Calculations on CuNiFeF$_{6}$ (space group P4$_{2}$nm) with r2SCAN+U yield an electron effective mass for density of states calculations of 5.6 mₑ, an effective DOS N$_{c}$ (T = 300 K) of 3.3e+20 per cm³, an energy offset of the next same-spin conduction band of 0.00 eV, a separation between E$_{c}$↑ and E$_{c}$↓ of 2.52 eV, a hole effective mass m$_{p}$* of 10 mₑ and a m$_{dh}$* of 12 mₑ.

With r2SCAN shifted to the HSE06 gap, we obtain for Na2PbV2O7 (space group R32) an E$_{onset}$ (direct absorption, α = 1/μm) of 4.36 eV, a calculated onset–gap separation (E$_{onset}$ − E$_{gap}$) of 0.16 eV, an E$_{onset}$ (direct absorption, α = 10/μm) of 4.45 eV, an α$_{dir}$(589 nm) of 0.00 per μm and a photovoltaic efficiency limit of a 0.5 μm film from direct optical transitions of 0.0 %.

Calculations on Ba$_{3}$AgZn$_{2}$ (space group P4/mmm) with DFT (r2SCAN) yield an unscreened intraband plasma energy of 4.02 eV, a smallest principal value of unscreened ħω_p of 3.71 eV, a lowest plasmon energy of 8.43 eV, a plasmonic figure of merit −ε′/ε″ at 633 nm of 0.06, a solar absorptivity of the opaque material of 40 % and a fraction of daylight transmitted by a 10-nm-thick film of 37 %.

With DFT (r2SCAN), we obtain for Ni3Au2Zn4 (space group C2/m) an ω$_{p}$ of 5.51 eV, an RMS Fermi velocity of 6.13 ×10⁵ m/s, an interconnect figure of merit ρλ of 10.5 ×10⁻¹⁶ Ω m², an ω$_{p}$,min of 4.76 eV, a maximum Drude plasma frequency of 6.18 eV and a ρλ along the most favorable axis of 8.97 ×10⁻¹⁶ Ω m².

With DFT (r2SCAN), we obtain for GdPaRu$_{2}$ (space group P4/mmm) a magnitude of m$_{s}$(Gd) with SOC of 7.13 Bohr magnetons, a magnitude of m$_{s}$(Ru) with SOC of 0.24 Bohr magnetons and a net μ$_{spin}$ (SOC) of 6.97 μB per formula unit.

With DFT (r2SCAN), we obtain for FeCoAl$_{2}$ (space group I4/mmm) a principal component of the electric field gradient at the iron site of -4.28 ×10²¹ V/m², a η of the EFG at Fe of 0.00, a principal component of the electric field gradient at the cobalt site of 2.98 ×10²¹ V/m², a η of the EFG at Co of 0.00, a magnitude of e²qQ/h at the Co site of 30.3 MHz and a highest nuclear quadrupole resonance frequency of cobalt of 6.48 MHz.

Calculations on CePuN$_{2}$ (space group R$\bar{3}$m) with DFT (r2SCAN) yield a volume per atom of 15.7 Å^3/atom.

With DFT (r2SCAN), we obtain for CaBO2(OH) (space group P21/c) an effective mass of holes at an angle of 23° to [101] of 1.7 mₑ, a hole effective mass along b of 4.3 mₑ and an effective mass of holes at an angle of 21° to [10$\bar{1}$] of 31 mₑ.

With DFT (r2SCAN), we obtain for HfFeAl$_{4}$ (space group Pmma) a n(Hf 5d) per atom summed over filled states of 3.1, a DOS-weighted average of E − E$_{F}$ over occupied Hf 5d states of -2.69 eV, a n(Fe 3d) per atom summed over filled states of 7.2, a DOS-weighted average of E − E$_{F}$ over occupied Fe 3d states of -2.01 eV, a n(Al 3p) per atom summed over filled states of 2.2 and a DOS-weighted average of E − E$_{F}$ over occupied Al 3p states of -4.18 eV.

Calculations on C10H9ClN2O4 (space group Pc) with r2SCAN + SOC yield a SOC-induced valence-band spin splitting of 0.00 meV and a magnitude of the conduction-band spin splitting of 0.00 meV.

With r2SCAN+rVV10, we obtain for Cs$_{3}$Sc$_{2}$ThTe$_{6}$ (space group C2/m) a magnitude of e²qQ/h at the Th site of 293 MHz and a highest nuclear quadrupole resonance frequency of thorium of 86.7 MHz.

Calculations on LaRhSi (space group P21/c) with DFT (r2SCAN) yield a La 5d projected DOS at the Fermi level (states/eV per La atom) of 0.38, a La 4f projected DOS at the Fermi level (states/eV per La atom) of 0.047, a Rh 4d projected DOS at the Fermi level (states/eV per Rh atom) of 0.18 and a Si 3p projected DOS at the Fermi level (states/eV per Si atom) of 0.18.

With DFT (r2SCAN), we obtain for VPd$_{11}$ (space group Cmmm) a slope of ln(magnetic moment) vs. ln(volume) of 17.1 and a bulk modulus B of 181 GPa.

Calculations on CsGeIBr$_{2}$ (space group P4/mmm) with r2SCAN+rVV10 yield a convex hull distance ΔE$_{hull}$ of 20 meV atom⁻¹, a cohesive energy of 2.97 eV atom⁻¹, a mass density of 4.59 g/cm³ and a formation energy with SOC of -1.111 eV atom⁻¹.

Calculations on CaRhSn (space group P$\bar{6}$2m) with DFT (r2SCAN) yield an interband part of Im ε(ω) at a photon energy of 0.5 eV of 90, an interband part of Im ε(ω) at a photon energy of 0.75 eV of 44, an interband part of Im ε(ω) at a photon energy of 1 eV of 37, an interband part of Im ε(ω) at a photon energy of 1.25 eV of 27, an interband part of Im ε(ω) at a photon energy of 1.5 eV of 18 and an interband part of Im ε(ω) at a photon energy of 2 eV of 18.

Calculations on La$_{2}$ScZn (space group Imm2) with DFT (r2SCAN) yield a mean Bader basin volume V$_{Bader}$ of La of 30.6 Å³, a mean Bader basin volume V$_{Bader}$ of Sc of 21.9 Å³ and a mean Bader basin volume V$_{Bader}$ of Zn of 30.1 Å³.

Calculations on BaAl$_{2}$Si$_{2}$ (space group Cmcm) with DFT (r2SCAN) yield a mean Bader basin volume V$_{Bader}$ of Ba of 27.3 Å³, a mean Bader basin volume V$_{Bader}$ of Al of 15.4 Å³ and a mean Bader basin volume V$_{Bader}$ of Si of 30.8 Å³.

With DFT (r2SCAN), we obtain for Pd2Pt6Zn (space group P42/mnm) a magnitude of e²qQ/h at the Zn site of 1.40 MHz and a highest nuclear quadrupole resonance frequency of zinc of 0.393 MHz.

With DFT (r2SCAN), we obtain for HfTi2AuC (space group P4/mmm) a ΔH$_{f}$ of -0.70 eV atom⁻¹.

With DFT (r2SCAN), we obtain for AgAu$_{12}$Zn$_{3}$ (space group P4/mmm) a ΔH$_{f}$ of -0.11 eV atom⁻¹.

With r2SCAN+rVV10, we obtain for Sb$_{2}$Se$_{2}$BrCl (space group P3m1) a calculated lowest direct bandgap including spin-orbit interaction of 0.92 eV.

Calculations on Pb3Yb4O12 (space group P-1) with DFT (r2SCAN) yield a NN Pb–O separation of 2.12 angstrom and a NN Yb–O separation of 2.19 angstrom.

Calculations on Ca$_{2}$MgCu$_{4}$Ge$_{3}$ (space group P$\bar{4}$m2) with DFT (r2SCAN) yield a CIELAB lightness of 76, a CIELAB red-green coordinate a* of 7, a yellowness (b*) of 7 and a CIELAB chroma of 10.

Calculations on Nb14RuIr (space group Cmmm) with DFT (r2SCAN) yield a calculated fundamental gap including spin–orbit effects of 0.00 eV.

Calculations on YNi7O12 (space group Im-3) with r2SCAN+U yield an absorption cross section per unit volume of a small sphere in water from 400 to 700 nm of 21 μm²/μm³ and an absorption cross section per unit volume of a small sphere in water from 700 to 1350 nm of 13 μm²/μm³.

With r2SCAN+rVV10, we obtain for GaNb4Te6Se2 (space group Imm2) a n(Ga 4s) per atom summed over filled states of 1.2, a gallium 4s band centre (filled states only, valence band top at zero) of -7.30 eV, a n(Ga 4p) per atom summed over filled states of 1.9, a n(Nb 4d) per atom summed over filled states of 4.2, a niobium 4d band centre (filled states only, valence band top at zero) of -2.25 eV and a n(Te 5s) per atom summed over filled states of 1.7.

With r2SCAN+U, we obtain for CrAm2O4 (space group I4/mmm) a D(E$_{F}$) of 0.14 per eV per atom.

With DFT (r2SCAN), we obtain for Ag$_{3}$Sb (space group Pmm2) a C44 of 29.8 GPa, a C55 of 13.3 GPa and a C66 of 19.2 GPa.

Calculations on C$_{10}$H$_{12}$N$_{2}$O$_{5}$ (space group P2$_{1}$) with r2SCAN+rVV10 yield a calculated band gap of 3.76 eV.

Calculations on Th2Au3Ga (space group Pmm2) with DFT (r2SCAN) yield a D(E$_{F}$) of 0.58 per eV per atom.

With DFT (r2SCAN), we obtain for CaMg$_{2}$Ag$_{4}$Zn (space group R$\bar{3}$m) a bulk modulus of 51 GPa.

With DFT (r2SCAN), we obtain for Sc$_{4}$GaSbN (space group Cmcm) a n(Sb 5s) per atom summed over filled states of 1.5, a DOS-weighted average of E − E$_{F}$ over occupied Sb 5s states of -10.39 eV, a n(Sb 5p) per atom summed over filled states of 4.0, a DOS-weighted average of E − E$_{F}$ over occupied Sb 5p states of -3.50 eV, a n(N 2p) per atom summed over filled states of 4.2 and a DOS-weighted average of E − E$_{F}$ over occupied N 2p states of -4.62 eV.